Crystal & Symmetry & Theory & Result \\
\hline
EuZrAs2 & R-3m & r2SCAN & Vzz at the Eu nucleus 0.52 ×10²¹ V/m²; Eu-site field-gradient asymmetry parameter 0.00; Eu quadrupolar coupling magnitude 11.4 MHz; highest nuclear quadrupole resonance frequency of europium 3.41 MHz; Vzz at the Zr nucleus -1.99 ×10²¹ V/m²; Zr-site field-gradient asymmetry parameter 0.00 \\
VCrMn2 & P4/mmm & r2SCAN & reflectance dip wavelength 480 nm; R at the reflectance dip 43 % \\
AgTe2 (silver telluride) & Pa-3 & r2SCAN+rVV10 & interband ε2 at 3 eV 6.1; interband ε2 at 5 eV 8.1 \\
Sc2FeGa3 intermetallic & P-1 & r2SCAN & mean atoms-in-molecules (AIM) basin volume for Sc 11.7 Å3; mean atoms-in-molecules (AIM) basin volume for Fe 17.7 Å3; mean atoms-in-molecules (AIM) basin volume for Ga 20.5 Å3 \\